Relaxed structures from a DFT study of Ti on In's site at the In core of the 90° Shockley partial in InP (F-43m)

They can include metastable forms and reference structures, such as a clean host or a free molecule. Learned potentials proposed many of the starting structures, and made any amorphous part.

The defect in the dipole's cell (In287P288Ti, net moment 1 μB), relaxed in r2SCAN:
576
Lattice="20.4103 -20.5032 0.021 22.9027 20.5032 -0.0398 0 0 16.707" pbc="T T T"
P 11.417 -10.667 0.022
P 21.136 -7.263 0.004
P 28.302 -7.27 0.002
In 8.957 -6.36 0.013
In 23.546 -6.4 0.001
In 30.701 -6.434 0.024
P 30.78 -3.866 0.011
P 37.693 -3.928 0
P 8.862 -3.804 0.009
P 23.693 -3.838 -0.002
In 3.969 -2.973 0.003
In 18.925 -2.983 -0.002
P 3.562 -0.433 0.037
In 8.217 0.434 -0.001
P 36.878 2.937 -0.008
P 22.069 2.99 -0.009
P 14.999 3.106 -0.011
In 17.374 3.901 0.002
In 24.486 3.866 -0.012
P 17.441 6.444 0.009
P 24.599 6.421 -0.005
P 31.883 6.361 0.039
In 19.832 7.284 -0.002
In 27.02 7.269 0
In 34.307 7.254 -0.007
P 12.648 9.796 -0.01
P 19.842 9.835 0.005
P 27.055 9.83 -0.006
In 15.042 10.628 0.035
In 22.237 10.696 -0.009
In 29.474 10.69 0.007
P 22.185 13.254 -0.015
P 29.445 13.254 -0.016
In 17.392 14.027 -0.003
In 24.59 14.109 -0.022
In 19.64 17.495 -0.033
In 31.866 3.782 0.113
P 15.006 13.176 0.09
In 14.549 0.592 0.206
In 33.183 -3.088 0.289
P 33.931 -0.616 0.902
In 12.066 0.591 1.492
P 36.005 -0.627 1.742
P 12.76 -3.722 1.94
In 12.674 -6.301 2.032
P 30.047 -0.498 2.008
In 25.383 0.445 1.992
In 40.856 0.45 2.032
P 11.424 3.037 2.013
In 6.75 3.903 2.03
In 9.063 7.282 2.033
In 23.228 17.514 2.046
P 22.851 20.061 2.032
P 17.627 -17.504 2.086
In 20.04 -16.648 2.088
P 19.914 -14.093 2.09
P 27.08 -14.055 2.065
In 15.031 -13.263 2.096
In 22.322 -13.242 2.087
P 15.035 -10.683 2.092
P 22.285 -10.685 2.087
P 29.448 -10.679 2.078
In 31.857 -9.898 2.091
In 10.215 -9.761 2.115
In 17.464 -9.822 2.094
In 24.686 -9.825 2.086
P 31.844 -7.359 2.095
P 17.515 -7.254 2.099
P 24.719 -7.269 2.087
P 10.232 -7.175 2.101
In 19.943 -6.403 2.093
In 27.119 -6.425 2.085
P 27.225 -3.865 2.078
P 5.23 -3.81 2.103
P 20.095 -3.842 2.098
In 36.514 -3.14 2.102
In 22.521 -2.968 2.082
In 29.62 -3.04 2.095
In 7.654 -2.906 2.131
In 15.284 -2.929 2.064
P 15.909 -0.442 2.124
P 22.941 -0.427 2.057
In 4.8 0.431 2.113
In 18.281 0.427 2.111
P 4.391 2.976 2.065
P 18.508 2.984 2.088
P 25.707 2.992 2.064
In 35.545 3.722 2.079
In 28.162 3.825 2.073
In 13.786 3.942 2.053
In 20.9 3.856 2.086
P 35.508 6.319 2.068
P 21.006 6.413 2.088
P 28.243 6.393 2.082
P 13.841 6.476 2.086
In 30.676 7.242 2.131
In 16.245 7.264 2.097
In 23.406 7.283 2.086
P 16.246 9.81 2.118
P 23.438 9.842 2.083
P 30.706 9.823 2.095
In 18.636 10.663 2.095
In 25.849 10.702 2.081
P 18.586 13.216 2.095
P 25.815 13.263 2.071
In 20.972 14.088 2.076
In 28.232 14.133 2.075
P 20.84 16.644 2.056
In 34.225 -6.539 2.224
P 7.26 -0.365 2.216
P 33.033 2.884 2.251
P 34.166 -4 2.41
In 32.35 0.416 2.651
P 12.328 -0.428 3.868
In 28.825 0.428 4.041
In 37.09 0.429 3.991
In 11.64 -2.89 4.096
P 26.439 -0.44 4.134
P 39.57 -0.435 4.051
In 1.14 0.434 4.141
P 14.924 2.974 4.125
P 36.851 2.972 4.148
P 7.872 3.11 4.137
In 39.292 3.842 4.128
In 10.263 3.94 4.111
P 10.256 6.482 4.121
P 24.44 16.651 4.139
In 19.639 17.528 4.132
P 21.227 -17.519 4.177
In 23.628 -16.661 4.178
P 16.277 -14.1 4.179
P 23.506 -14.107 4.177
In 18.7 -13.245 4.178
In 25.9 -13.25 4.172
P 11.421 -10.679 4.194
P 18.676 -10.684 4.178
P 25.853 -10.698 4.175
In 28.249 -9.872 4.171
In 13.834 -9.767 4.173
In 21.092 -9.831 4.177
P 21.138 -7.271 4.178
P 28.247 -7.33 4.176
P 13.861 -7.183 4.155
In 30.659 -6.593 4.189
In 16.312 -6.365 4.185
In 23.544 -6.405 4.174
In 9.031 -6.236 4.192
P 30.64 -4.069 4.168
P 37.704 -3.902 4.204
P 16.433 -3.802 4.196
P 23.683 -3.847 4.17
P 9.065 -3.63 4.194
In 3.942 -2.987 4.18
In 18.899 -2.965 4.183
In 26.089 -2.988 4.165
P 3.545 -0.445 4.156
P 19.363 -0.434 4.239
In 14.721 0.404 4.201
In 21.792 0.437 4.18
P 29.355 2.947 4.185
P 22.088 2.988 4.168
In 17.312 3.832 4.167
In 24.504 3.858 4.157
P 17.409 6.391 4.183
P 24.617 6.42 4.166
P 31.879 6.352 4.243
In 34.31 7.238 4.163
In 12.652 7.29 4.172
In 19.804 7.251 4.175
In 27.035 7.283 4.167
P 12.641 9.83 4.177
P 19.829 9.807 4.179
P 27.081 9.851 4.165
In 15.05 10.615 4.213
In 22.224 10.679 4.171
In 29.502 10.735 4.175
P 22.176 13.237 4.163
P 29.51 13.316 4.158
In 17.394 14.045 4.189
In 24.578 14.096 4.156
In 31.849 3.773 4.333
P 15.027 13.155 4.266
In 8.357 0.592 4.357
In 32.926 -3.124 4.49
P 32.251 -0.635 5.129
In 10.834 0.592 5.636
P 30.172 -0.632 5.951
P 36.124 -0.5 6.135
In 40.824 0.435 6.144
In 29.582 -3.127 6.241
P 11.431 3.037 6.171
In 13.819 3.859 6.226
In 28.126 3.855 6.247
P 13.835 6.416 6.241
In 9.062 7.278 6.221
P 25.802 13.243 6.243
In 20.972 14.096 6.248
In 28.217 14.106 6.239
P 20.834 16.655 6.224
In 23.223 17.525 6.224
P 22.855 20.075 6.187
P 17.602 -17.516 6.26
In 20.022 -16.661 6.265
P 19.903 -14.103 6.269
P 27.08 -14.067 6.273
In 22.314 -13.252 6.268
In 15.072 -13.217 6.269
P 22.277 -10.693 6.268
P 29.449 -10.679 6.262
P 15.051 -10.65 6.261
In 31.852 -9.877 6.29
In 10.217 -9.766 6.28
In 17.479 -9.81 6.266
In 24.677 -9.833 6.263
P 24.706 -7.278 6.266
P 31.844 -7.336 6.301
P 10.231 -7.181 6.277
P 17.526 -7.25 6.263
In 27.109 -6.455 6.27
In 19.952 -6.402 6.266
In 12.67 -6.301 6.267
P 27.189 -3.9 6.265
P 5.201 -3.845 6.26
P 20.101 -3.845 6.264
P 12.742 -3.718 6.276
In 22.525 -2.976 6.262
In 36.507 -3.048 6.276
In 7.612 -2.921 6.259
In 15.247 -2.915 6.306
P 6.989 -0.434 6.286
P 22.942 -0.436 6.273
In 4.621 0.423 6.286
In 18.124 0.433 6.312
In 25.35 0.459 6.252
P 4.379 2.981 6.253
P 18.485 2.979 6.259
P 25.687 3.003 6.258
In 20.89 3.841 6.252
In 35.639 3.846 6.278
In 6.753 3.886 6.255
P 21.001 6.402 6.261
P 28.232 6.415 6.264
P 35.557 6.406 6.254
In 16.229 7.247 6.273
In 23.403 7.268 6.253
In 30.663 7.267 6.307
P 16.241 9.796 6.299
P 23.434 9.828 6.257
P 30.701 9.84 6.27
In 18.634 10.649 6.267
In 25.845 10.684 6.253
P 18.593 13.201 6.267
In 34.235 -6.529 6.369
P 15.667 -0.38 6.419
P 33.219 2.941 6.432
P 34.19 -3.985 6.486
In 33.844 0.465 6.822
P 10.55 -0.45 7.995
In 29.125 0.435 8.194
In 37.362 0.404 8.169
P 13.887 -7.217 8.341
In 26.1 -2.962 8.346
In 11.266 -2.906 8.264
P 39.749 -0.452 8.277
P 26.639 -0.433 8.264
In 21.747 0.44 8.342
P 36.878 2.937 8.346
P 7.93 2.976 8.316
P 22.065 2.988 8.349
P 29.39 2.976 8.313
P 15.004 3.111 8.337
In 10.283 3.902 8.262
In 24.483 3.864 8.344
In 39.293 3.854 8.323
P 10.252 6.446 8.301
P 24.597 6.419 8.35
In 12.654 7.251 8.326
In 34.307 7.254 8.346
P 12.647 9.793 8.34
P 27.052 9.826 8.348
In 22.237 10.695 8.345
P 29.439 13.246 8.337
P 22.183 13.252 8.338
In 24.587 14.106 8.331
P 24.453 16.662 8.312
In 19.64 17.495 8.321
P 21.22 -17.521 8.355
In 23.62 -16.661 8.362
P 16.28 -14.09 8.361
P 23.513 -14.101 8.357
In 18.702 -13.237 8.36
In 25.9 -13.211 8.352
P 11.417 -10.666 8.375
P 18.674 -10.676 8.359
P 25.874 -10.659 8.353
In 13.84 -9.789 8.357
In 21.09 -9.824 8.357
In 28.28 -9.832 8.355
P 21.136 -7.263 8.358
P 28.304 -7.274 8.359
In 8.949 -6.368 8.367
In 16.33 -6.388 8.357
In 23.546 -6.4 8.356
In 30.701 -6.435 8.379
P 30.781 -3.867 8.364
P 37.693 -3.928 8.353
P 8.849 -3.816 8.361
P 16.474 -3.833 8.361
P 23.693 -3.838 8.353
In 3.962 -2.976 8.356
In 18.921 -2.983 8.359
P 3.54 -0.438 8.415
P 19.337 -0.446 8.369
In 1.115 0.427 8.352
In 8.165 0.398 8.37
In 17.379 3.904 8.352
P 17.442 6.446 8.36
P 31.883 6.361 8.392
In 19.833 7.284 8.351
In 27.018 7.265 8.355
P 19.842 9.834 8.358
In 15.041 10.627 8.387
In 29.471 10.684 8.361
P 15.006 13.176 8.443
In 17.392 14.026 8.35
In 14.553 0.599 8.539
In 31.866 3.782 8.467
In 33.184 -3.088 8.643
P 33.932 -0.616 9.255
In 12.04 0.62 9.732
P 36.005 -0.628 10.095
P 12.729 -3.687 10.313
In 25.382 0.445 10.347
P 11.432 3.051 10.344
P 17.625 -17.506 10.441
In 20.039 -16.649 10.446
P 19.913 -14.094 10.445
P 27.089 -14.075 10.424
In 22.322 -13.243 10.444
P 15.035 -10.684 10.447
P 22.286 -10.685 10.442
P 29.452 -10.699 10.438
In 31.857 -9.904 10.444
In 17.463 -9.822 10.449
In 24.686 -9.825 10.443
P 31.844 -7.365 10.449
P 24.72 -7.269 10.442
In 19.943 -6.404 10.448
In 27.12 -6.426 10.441
In 12.663 -6.275 10.396
P 27.226 -3.867 10.431
In 22.521 -2.969 10.437
In 29.622 -3.041 10.449
In 15.261 -2.918 10.425
P 30.049 -0.499 10.361
P 22.94 -0.428 10.417
In 40.852 0.449 10.391
P 4.401 2.974 10.42
P 18.494 2.982 10.446
P 25.706 2.992 10.419
In 35.545 3.722 10.433
In 28.161 3.825 10.427
In 6.774 3.877 10.398
In 20.889 3.851 10.442
In 13.789 3.955 10.398
P 35.508 6.319 10.422
P 21.001 6.409 10.442
P 28.242 6.392 10.436
P 13.842 6.486 10.434
In 9.074 7.256 10.401
In 16.247 7.268 10.448
In 23.401 7.279 10.44
P 23.435 9.838 10.437
P 30.706 9.822 10.449
In 18.636 10.664 10.449
In 25.845 10.697 10.435
P 18.586 13.217 10.449
P 25.809 13.258 10.424
In 20.972 14.088 10.43
In 28.225 14.126 10.428
P 20.839 16.644 10.411
In 23.227 17.513 10.401
P 22.847 20.06 10.397
In 15.03 -13.263 10.451
In 10.215 -9.761 10.468
P 17.516 -7.255 10.456
P 10.229 -7.176 10.454
P 5.217 -3.82 10.454
P 20.096 -3.844 10.455
In 36.514 -3.142 10.456
In 7.635 -2.909 10.478
P 15.841 -0.422 10.514
In 4.803 0.428 10.482
In 18.231 0.428 10.484
In 30.676 7.241 10.485
P 16.246 9.812 10.47
In 34.224 -6.542 10.578
P 7.254 -0.375 10.599
P 33.033 2.884 10.605
P 34.165 -4.002 10.764
In 32.352 0.416 11.004
P 12.128 -0.325 12.179
In 37.087 0.428 12.345
P 39.566 -0.437 12.408
In 28.828 0.428 12.393
P 21.233 -17.519 12.531
In 23.636 -16.665 12.532
P 16.276 -14.103 12.532
P 23.509 -14.109 12.53
In 25.905 -13.257 12.524
In 18.698 -13.247 12.531
P 11.42 -10.678 12.548
P 18.676 -10.686 12.531
P 25.855 -10.704 12.528
In 28.252 -9.879 12.524
In 13.832 -9.763 12.525
In 21.091 -9.832 12.53
P 21.139 -7.273 12.53
P 28.249 -7.335 12.53
P 13.859 -7.178 12.505
In 30.66 -6.596 12.543
In 16.31 -6.362 12.538
In 23.544 -6.405 12.527
In 9.02 -6.245 12.544
P 30.641 -4.071 12.521
P 16.427 -3.798 12.547
P 23.685 -3.848 12.523
P 9.037 -3.648 12.545
In 3.943 -2.987 12.535
In 18.894 -2.966 12.536
In 26.09 -2.988 12.517
In 11.575 -2.842 12.46
P 3.552 -0.446 12.524
P 26.443 -0.441 12.485
In 1.147 0.433 12.502
In 21.779 0.436 12.533
P 29.356 2.947 12.538
P 7.894 3.021 12.484
P 14.902 2.996 12.486
P 22.082 2.987 12.522
P 36.85 2.971 12.502
In 17.299 3.834 12.525
In 39.291 3.84 12.482
In 10.265 3.868 12.47
In 24.5 3.856 12.51
P 10.27 6.427 12.485
P 17.405 6.393 12.537
P 24.613 6.418 12.52
In 34.31 7.238 12.517
In 12.65 7.281 12.525
In 19.801 7.25 12.529
In 27.032 7.28 12.521
P 12.639 9.822 12.531
P 19.827 9.807 12.532
P 27.077 9.848 12.518
In 22.223 10.678 12.526
In 29.498 10.73 12.528
P 22.175 13.236 12.517
P 29.501 13.309 12.511
In 17.392 14.043 12.543
In 24.578 14.095 12.511
P 24.44 16.65 12.494
In 19.639 17.527 12.487
P 37.703 -3.904 12.558
P 19.347 -0.434 12.593
In 14.593 0.438 12.567
P 31.879 6.352 12.597
In 15.047 10.61 12.567
P 15.025 13.151 12.62
In 8.611 0.496 12.669
In 31.849 3.773 12.687
In 32.926 -3.126 12.843
P 32.252 -0.636 13.482
Ti 11.053 0.566 14.139
P 30.173 -0.633 14.304
P 36.122 -0.502 14.489
In 40.824 0.434 14.498
P 22.855 20.074 14.542
P 17.603 -17.516 14.613
In 20.024 -16.662 14.617
P 19.903 -14.104 14.622
P 27.089 -14.083 14.618
In 22.313 -13.253 14.619
In 15.072 -13.219 14.621
P 15.052 -10.652 14.609
P 22.277 -10.694 14.621
P 29.452 -10.691 14.613
In 31.852 -9.881 14.644
In 10.217 -9.765 14.635
In 17.479 -9.812 14.617
In 24.676 -9.833 14.612
P 17.528 -7.253 14.611
P 24.706 -7.278 14.618
P 10.229 -7.179 14.628
In 27.108 -6.454 14.62
In 19.953 -6.404 14.617
In 12.665 -6.29 14.611
P 27.19 -3.899 14.617
P 5.209 -3.836 14.616
P 20.104 -3.848 14.612
P 12.729 -3.702 14.611
In 29.582 -3.127 14.594
In 22.526 -2.977 14.613
In 36.506 -3.049 14.63
In 7.618 -2.901 14.617
P 7.078 -0.402 14.61
P 22.947 -0.438 14.617
In 4.688 0.421 14.625
In 25.354 0.459 14.601
P 4.395 2.978 14.602
P 11.426 2.961 14.562
P 18.476 2.978 14.613
P 25.688 3.003 14.609
In 20.883 3.84 14.606
In 35.638 3.845 14.632
In 6.777 3.864 14.579
In 13.797 3.865 14.597
In 28.127 3.856 14.599
P 13.831 6.418 14.6
P 20.998 6.401 14.614
P 28.232 6.415 14.617
P 35.557 6.406 14.607
In 16.228 7.244 14.629
In 9.071 7.262 14.567
In 23.402 7.268 14.607
P 23.434 9.829 14.61
P 30.701 9.841 14.624
In 18.633 10.648 14.621
In 25.845 10.686 14.606
P 18.593 13.2 14.621
P 25.806 13.247 14.597
In 20.972 14.095 14.602
In 28.221 14.114 14.594
P 20.835 16.654 14.578
In 23.225 17.525 14.579
P 31.843 -7.34 14.655
In 34.235 -6.531 14.723
In 15.236 -2.907 14.653
In 18.092 0.435 14.657
In 30.663 7.268 14.661
P 16.24 9.794 14.654
P 34.189 -3.987 14.84
P 15.621 -0.366 14.757
P 33.218 2.941 14.785
In 33.843 0.464 15.176
P 10.618 -0.432 16.368
In 29.125 0.435 16.546
In 37.361 0.404 16.522
In 11.286 -2.913 16.627
P 39.747 -0.452 16.63
P 26.639 -0.433 16.615
In 10.286 3.905 16.635
P 21.225 -17.521 16.705
In 23.625 -16.661 16.703
P 16.28 -14.089 16.713
P 23.514 -14.101 16.706
In 18.702 -13.237 16.712
In 25.9 -13.211 16.689
P 18.674 -10.675 16.711
P 25.874 -10.659 16.7
In 13.842 -9.794 16.704
In 21.09 -9.824 16.709
In 28.278 -9.827 16.697
P 13.89 -7.223 16.677
In 16.332 -6.391 16.703
P 16.479 -3.836 16.696
In 26.1 -2.962 16.698
P 19.349 -0.448 16.693
In 1.131 0.428 16.696
In 21.756 0.441 16.682
P 7.928 2.997 16.675
P 29.39 2.977 16.666
In 39.294 3.854 16.675
P 10.257 6.448 16.658
In 12.657 7.255 16.687
P 24.459 16.666 16.667
